At the DD-RSH-CAM level, a substitutional platinum impurity at the germanium site (Pt_Ge) in ordered Ge0.25Si0.75 [P-4m2] (ordered alloy) (remark: this method missed its lab check) shows a highest stable charge q of 1 e.
At the r²SCAN with HSE06 band edges level, chlorine at an interstitial site (Cl_i) in BN [F-43m] (remark: a lower state may be missing; a further charge may be stable) shows a highest stable charge q of 1 e and a lowest stable charge state of -1 e.